- C18H12CuKN2O2 (P-1), (001) facet, terminated by H (out of CH), with H, H (out of CH), C, C, C, C (out of CH), 2 H, C, C (out of CH) and CH beneath: r2SCAN+rVV10 surface energy 0.12 J/m2
- CdGa4As4Se (R3m), antisite selenium on the arsenic sublattice, site 3a at 0 0 0.05, in the growth that favours it most: r2SCAN with HSE06 band edges formation energy (charge +1, Fermi level at VBM) -0.58 eV, formation energy (charge 0, Fermi level at VBM) 0.53 eV
- Zn2Sn2SbAs3 (C2), (100) facet, terminated by a half-occupied layer of As, with ZnSn beneath: r2SCAN+rVV10 outward relaxation of surface As atoms relative to the slab center 0.07 angstrom
- 2H-MoS2, oxygen at the sulfur position adjacent to nitrogen at the sulfur position: HSE06 total magnetization for charge state q = -1 0 μ_B